Simulation summary

According to r²SCAN, Mg2FeTaN4 in P2/m (remark: not the ground state) has a density of states within about 0.4 eV of the Fermi level of 0.402 states/eV per atom and a largest spin moment on one atom of 2.917 μB.